amorphous InGaZnO4 (cooled at 270 K/ps), Zn atom (neighbours O at 1.89, 1.94 and 2.07 Å; H at 1.71 Å; nearest metal Ga at 2.66 Å; 1.71 Å from the defect) at interstitial H (charge -1; as H on metal; nearest metals Zn at 1.7 Å, In at 1.8 Å, Zn at 2.9 Å, Ga at 3.2 Å and In at 3.4 Å); r2SCAN ΔSCF (remark: not checked against measurements; a learned potential made the glass; usually not the lowest form at this charge; includes a lasting rearrangement of the glass; without the cell's charged background, about 0.2 eV higher per unit of positive charge); core-level Zn 2p binding-energy shift (relative to its element's mean in the defect-free film) 0.60 eV